DFT (PBEsol) predicts that GaZr₅HfSb₂ (space group Amm2, #38) has a longitudinal speed of sound in a polycrystal of 5.036 km/s, a transverse speed of sound in a polycrystal of 2.789 km/s and an elastic Debye temperature of 334.3 K.

DFT (LDA) gives In₆P₄SbAs (space group C222, #21) a longitudinal speed of sound in a polycrystal of 4.424 km/s, a transverse speed of sound in a polycrystal of 2.377 km/s and an elastic Debye temperature of 264.3 K.

DFT (PBEsol) gives MgCdZn2Si2O8 (space group Pm) a longitudinal speed of sound in a polycrystal of 7.144 km/s, a transverse speed of sound in a polycrystal of 3.643 km/s and an elastic Debye temperature of 573.6 K.

MACE-MPA-0 (machine-learned potential) gives Sn₅SiGe₈ (space group Cm, #8) a longitudinal speed of sound in a polycrystal of 3.920 km/s, a transverse speed of sound in a polycrystal of 2.011 km/s and an elastic Debye temperature of 223.9 K.

DFT (PBEsol) gives Zn₂Zr₄ON (space group Amm2, #38) a longitudinal speed of sound in a polycrystal of 6.055 km/s, a transverse speed of sound in a polycrystal of 3.402 km/s and an elastic Debye temperature of 455.9 K.

DFT (PBEsol) predicts that Al₅P₄As (space group Cm, #8) has a longitudinal speed of sound in a polycrystal of 7.347 km/s, a transverse speed of sound in a polycrystal of 4.094 km/s and an elastic Debye temperature of 492.6 K.

DFT (PBEsol) gives NiFe₂W (space group I4̄m2, #119) a longitudinal speed of sound in a polycrystal of 5.770 km/s, a transverse speed of sound in a polycrystal of 3.067 km/s and an elastic Debye temperature of 450.6 K.

DFT (PBEsol) predicts that Si₄CSnGe₂ (space group Cm, #8) has a longitudinal speed of sound in a polycrystal of 5.784 km/s, a transverse speed of sound in a polycrystal of 3.153 km/s and an elastic Debye temperature of 390.3 K.

DFT (PBEsol) gives NbVO₄ (space group Pmma, #51) a longitudinal speed of sound in a polycrystal of 6.799 km/s, a transverse speed of sound in a polycrystal of 2.872 km/s and an elastic Debye temperature of 371.9 K.

DFT (PBEsol) gives W₂Ti₃ZrSi₄ (space group Amm2, #38) a longitudinal speed of sound in a polycrystal of 6.694 km/s, a transverse speed of sound in a polycrystal of 3.954 km/s and an elastic Debye temperature of 528.4 K.

PET-OMAD-S (machine-learned potential) gives Al₃Ga₃InN₇ (space group Cm, #8) a longitudinal speed of sound in a polycrystal of 7.642 km/s, a transverse speed of sound in a polycrystal of 4.252 km/s and an elastic Debye temperature of 624.5 K.

DFT (PBEsol) predicts that InAlPSb (space group Cc) has a longitudinal speed of sound in a polycrystal of 4.724 km/s, a transverse speed of sound in a polycrystal of 2.597 km/s and an elastic Debye temperature of 288.1 K.